First-principles data

amorphous Si3N4 with 4.3 NH2 and 4.3 NH per nm², HfCl4 adsorbed on a full inhibitor layer of 1,2-ethanedithiol (bound by ethanedithiol + NH2* → C2H5S2* + NH3; 3.4 per nm²), less one molecule per cell,, 1.16 nm² cell, gas at 10 Pa
functional: transition-state theory on ωB97M-V//r²SCAN+rVV10
remark: not checked against measurements; one patch of a glass that a learned potential made; the reference layer relaxed to a lower form; the slab has a lower form; with estimated vibrations
log10 of the equilibrium fractional coverage by the intact molecule, ignoring reactions (250 °C): -0.2